DFT results

According to r2SCAN+U, monoclinic K₂EuSiSe₅ (space group #14) has an average spin moment ms per Eu site including the moments it induces of 6.97 μ_B.
According to r²SCAN, CaSc4 (space group I4/mmm) has a largest sphere-integrated spin magnetic moment of 0.62 μ_B.